Within DFT-r2SCAN, neutral Va_{O} (site 3 of 5) in monoclinic Ni2VPO7 (Cm) (supercell of 33 atoms) is found to have a mean outward shift of the defect site's first shell of neighbours of -0.156 Å and a largest shift of a host atom of 0.196 Å.

In substituting for Ti (site 3 of 3) in Li2Ti3O7 (P21/m) (1 in 12) was studied in DFT-r2SCAN, where its lattice constant a equals 7.567 Å, its lattice constant b equals 3.746 Å, its lattice constant c equals 9.421 Å, its mean distance from the doped site to its 5 nearest neighbours equals 2.102 Å and its change in volume per atom equals 1.716 %.

Within DFT-r2SCAN, neutral Vac_{Co} (site 2 of 2) in tetragonal intermetallic Co2NiCu (I-4m2) (supercell of 32 atoms) is found to have a mean outward shift of the defect site's first shell of neighbours of -0.028 Å and a largest shift of a host atom of 0.049 Å.

Se substituting for W in 2H-WTe2 (P63/mmc) (25% Se) was studied in OFR2, where its calculated gap between filled and empty levels equals 0.000 eV.

Within rVV10, a neutral Te-on-S antisite (site 5 of 5) in Mo4S5Te3 (Pm) (24-atom cell, from the pure elements) is found to have a formation energy of 1.1 eV.

Within DFT-PBEsol, CuCoS2 (P21/m) is found to have a formation energy of -0.4 eV/atom.

Within DFT-HSE06, Au_{Cu} in rhombohedral intermetallic Y2Rh3Cu (R-3m) (25% Au doping) is found to have a density of states within about 0.4 eV of the Fermi level of 0.565 states/eV per atom.

BaCaAu2As2 (P-3m1) was studied in optB88-vdW (remark: doubtful: it includes the strain energy of another functional's geometry), where its formation energy equals -0.9 eV/atom.

tetragonal intermetallic Zr3ZnIn2 (P4/mmm) was studied in DFT-PBEsol, where its bulk modulus equals 107 GPa.

Within DFT-PBEsol, neutral Vac_{N} (site 2 of 3) in orthorhombic Ti3Hf2C2N3 (Imm2) (supercell of 50 atoms) is found to have a density of states within about 0.4 eV of the Fermi level of 0.329 states/eV per atom.

orthorhombic Sn2GeSiO8 (Imm2) was studied in MS-PBEl, where its hole mass (harmonic mean over directions) equals 1.390 m_e.

Within BEEF-vdW, Ge_{Al} (site 2 of 2) in tetragonal intermetallic Ti4CuAl3 (P4/mmm) (1 in every 12 substituted) is found to have a density of states within about 0.4 eV of the Fermi level of 0.903 states/eV per atom.

The (001) facet of orthorhombic intermetallic Au3Cu2 (Immm) (15.0 Å thick film) was studied in DFT-PBEsol, where its surface energy equals 1.3 J/m2. When Cu0.4Au0.6 (alloy) is measured, the mean surface energy is 0.91 J/m² (1123 K).

tetragonal CdSiP2 (I-42d) was studied in HISS, where its calculated widest gap near the Fermi level equals 2.274 eV and its calculated gap between filled and empty levels equals 2.274 eV. Experimentally, CdSiP2 (I-42d) has a band gap of 2.1 eV (single crystal).

The (010) facet of monoclinic intermetallic Ba4Sr3Ca2 (C2/m) (13.3 Å thick film) was studied in vdW-DF3-opt2, where its work function equals 2.7 eV.

Within DFT-HSE06, rhombohedral intermetallic Ta2NbAg6 (R-3m) is found to have a calculated band gap of 0.0 eV.

Ge substituting for Sn in ScRuPtSn (I-4m2) (1 in 8) was studied in TPSS (remark: doubtful: it includes the strain energy of another functional's geometry), where its substitution energy equals 0.3 eV.

Within r2SCAN+rVV10, Co_{Pd} (site 1 of 4) in trigonal intermetallic Pd13Al9 (P-3m1) (1 in every 26 substituted) is found to have a substitution energy of 1.0 eV.

Within optB88-vdW, the (100) facet of orthorhombic BaSO4 (Pnma) (8.8 Å thick film) (remark: doubtful: it includes the strain energy of another functional's geometry) is found to have a surface energy of 0.9 J/m2.

monoclinic intermetallic Ga7Al3 (C2/m) was studied in SOGGA, where its density of states within about 0.2 eV of the Fermi level equals 0.369 states/eV per atom.

Within MACE-MPA-0 (machine-learned potential), monoclinic niobium tantalum vanadium nitride (Nb3TaVN5) (Cm) is found to have a transverse speed of sound in a polycrystal of 4.040 km/s and an elastic Debye temperature of 613.5 K.

tetragonal vanadium antimonide (V5Sb4) (I4/m) was studied in HSE12s, where its density of states within about 0.4 eV of the Fermi level equals 0.458 states/eV per atom.

A neutral I interstitial in CaTlTeI (R3m) (28-atom cell, from the pure elements) was studied in rVV10, where its formation energy equals 0.6 eV.

A neutral Bi-on-Hf antisite in HfTiBi (Pnma) (24-atom cell) was studied in HISS, where its density of states within about 0.4 eV of the Fermi level equals 0.460 states/eV per atom.

A neutral O interstitial in VAu (P4/nmm) (32-atom cell) was studied in DFT-PBEsol, where its density of states within about 0.4 eV of the Fermi level equals 1.016 states/eV per atom.

Within HSE12s, the (010) facet of orthorhombic Ge3Si (Pmm2) (13.0 Å thick hydrogen-passivated film) is found to have an electron affinity of 3.5 eV.

Within optPBE-vdW, the (11-20) surface of RuTlF6 (R-3m) (11.5 Å film) is found to have a magnetic moment of 0.4 μB/atom.

Within r2SCAN-L, Ba substituting for Y in YScO3 (Imma) (1 in 6) is found to have a net spin moment of the cell of 0.999 μB and a largest spin moment on one atom of 0.476 μB.

Within MS0, the (010) facet of orthorhombic magnesium zinc selenide (MgZnSe2) (Pmc21) (7.1 Å thick film) is found to have an ionization potential of 6.1 eV.

V substituting for Pt (next to 3 Se and 3 Te) in a sheet of Pt3Se4Te2 (1 in 9) was studied in DFT-HSE06 (remark: doubtful), where its calculated widest gap near the Fermi level equals 0.794 eV and its calculated gap between filled and empty levels equals 0.335 eV.

The (100) surface of Al2BP2As (I-4m2) (7.3 Å film) was studied in DFT-PBEsol, where its surface energy equals 0.8 J/m2.

Within DFT-PBEsol, the (110) facet of monoclinic intermetallic Pd2Cu2Sn (C2/m) (10.1 Å thick film) is found to have a work function of 4.5 eV.